Calculated properties

We ran HISS on the (110) surface plane of orthorhombic CaPtP in Pmc21, orthorhombic (d_slab = 7.7 Å) and found that its theoretical min. direct gap is 0.432 eV.